Simulation summary

## amorphous oxide with a metal composition of In:Ga:Zn = 1:2:1, O atom (bonded to 1 In, 1 Ga and 1 Zn; 2.75 Å from the defect) at an O vacancy holding one H (charge +1; as H on metal; the missing O was bonded to 2 In and 1 Ga; nearest metals In at 2.0 Å, In at 2.1 Å, Ga at 3.0 Å, In at 3.3 Å and Zn at 3.3 Å)
DFT-r2SCAN results
remark: such values missed their lab check; a learned potential made the glass
nuclear quadrupole coupling constant C_Q of ¹⁷O: 5.27 MHz
electric-field-gradient (EFG) asymmetry η: 0.23

## zinc blende GaN doped with 4.17% Er on the cation sites, stress-free, one quasi-random Ga46Er2N48 cell
DFT-r2SCAN results
remark: not checked against measurements
energy referenced to the wurtzite polymorph: 19.9 meV per formula unit

## gas-phase reaction Sc(nPr)Cl2 → ScCl2 + nPr
r²SCAN-D4//PBE0-D3(BJ) results
remark: not checked against measurements
bond dissociation enthalpy at 298 K: 270.2 kJ mol⁻¹

## orthorhombic antipolar HfO<sub>2</sub> (space group No. 61, Pbca) containing calcium on 6.25% and molybdenum on 6.25% of its cation sites, stress-free, one quasi-random Hf28Ca2Mo2O64 cell
HSE06 on r²SCAN+rVV10 geometries results
remark: not checked against measurements
ΔE relative to the polar Pca2_1 phase: -7.0 meV per formula unit

## bare Cu(111) slab, Si atom (in C3H7Cl2Si; bonded to C and 2 Cl, and to 2 Cu of the surface) of reacted Si(nPr)Cl3 (split into C3H7Cl2Si (on Cu) and Cl (on Cu)), coverage 1.14 per nm²
r²SCAN+rVV10 results
remark: other products may be lower
Si–C bond length: 1.88 Å
shortest Si–Cl bond length: 2.13 Å
max. Si-Cl bond distance: 2.14 Å
min. Si-Cu bond length (to surface): 2.26 Å
longest Si–Cu bond length to the surface: 2.79 Å
z coordinate relative to the highest non-hydrogen atom of the slab without adsorbate: 2.1 Å

## initially bare TiN(100), after replacing 1.4 N per nm² by O, reaction N(surface) + H2O(g) + 1/2 H2(g) → O(surface) + NH3(g), 0.71 nm² cell
rev-vdW-DF2//r²SCAN+rVV10 results
remark: not checked against measurements
avg. reaction energy, zero to current coverage: -0.57 eV

## gaseous GeH(OH)3, name: trihydroxygermane
ωB97X-D3(BJ) results
zero point energy (ZPE): 1.347 eV
ω<sub>min</sub> (harmonic): 102 1/cm
maximum harmonic vibrational wavenumber: 3903 1/cm

## amorphous In-Ga-Zn oxide (In:Ga:Zn = 2:1:1), Zn atom (bonded to 5 O; to 4 O without the defect; 2.77 Å from the defect) at interstitial H (charge +1; as a hydroxyl; nearest metals Ga at 2.5 Å, In at 2.6 Å, In at 2.6 Å, Zn at 2.8 Å and In at 2.9 Å)
DFT-r2SCAN results
remark: not checked against measurements; a learned potential made the glass; without the cell's charged background, about 0.2 eV higher per unit of positive charge; with the core hole its sign may differ
initial-state zinc 1s core-electron binding energy minus its mean value in the film without defects: 0.01 eV
Zn 1s BE shift (initial state only, same atom, defective minus pristine): -0.18 eV